Calculated properties

We ran HSE06 on alpha-Fe2O3 [R-3c] and found that its max. atomic moment is 3.93 μB, its saturation magnetisation μ_0M_s is 0.00 T and its min(E_non-FM) − E_FM is -245.4 meV per magnetic atom. In experiments on Fe2O3 (R-3c), the ordered moment is 4.9 μB (α, for Fe, 4.2 K) and the saturation magnetisation is 0.00302 T (α (hematite, corundum type), weak ferromagnetism of canted antiferromagnet, approximate).

When NiBa₅O₂ [I4/mmm] is calculated with r2SCAN (remark: the magnetic order is undecided), the max. atomic moment is 0.18 μB, the saturation magnetisation μ_0M_s is 0.02 T and the magnitude of the spin polarization at the Fermi level is 3 %.